[r2SCAN] orthorhombic Ba3P4 (Fdd2, no. 43): net magnetic moment = 0.00 μB/atom
[r²SCAN+rVV10] triclinic Ti2VTeSe4 (P-1, no. 2): formation energy = -1.14 eV/atom
[r2SCAN] trigonal Li2SiF6 (lithium fluorosilicate) (P321, no. 150), (0001) surface: surface energy = 0.54 J/m2
[r2SCAN] hexagonal WBeB (P6_3/mmc, no. 194): bulk modulus = 287 GPa
[r2SCAN] CoNiIr2 (I-4m2), (101) surface: surface energy = 2.60 J/m2
[r2SCAN] rhombohedral Lu2CoRu3 (R-3m, no. 166): bulk modulus = 170 GPa
[r2SCAN] hexagonal TiHS (P-6m2, no. 187): shear modulus = 85 GPa, Young's modulus = 213 GPa
[r2SCAN] monoclinic Mg3IrO5 (C2/m, no. 12): net magnetic moment = 0.00 μB/atom
[r²SCAN+U] hexagonal RbFeSiO4 (P6_3, no. 173): shear modulus = 29 GPa, Young's modulus = 75 GPa
[HSE06] tetragonal CrCl (I4/mmm, no. 139): calculated least direct gap = 1.86 eV
[r²SCAN+rVV10] monoclinic B14Se5 (P2_1/m, no. 11): formation energy = -0.17 eV/atom
[r2SCAN] Ba7ScHf6O20(OH) (P1): volume = 14.2 Å³/atom
[HSE06+D3] monoclinic MnF3 (manganese trifluoride) (C2/c, no. 15) (remark: the magnetic order is undecided): net magnetic moment = 0.00 μB/atom
[r2SCAN] rhombohedral In3SnGeSbAs2 (R3m, no. 160), (11-20) surface: surface energy = 0.57 J/m2
[r2SCAN] monoclinic Cu4ZrTi2O8 (P2/m, no. 10): shear modulus = 34 GPa, Young's modulus = 94 GPa
[r²SCAN+rVV10] monoclinic Sc3AlTe6 (Cm, no. 8), spin-paired calculation: density = 5.03 g/cm³, cohesive energy = 4.36 eV/atom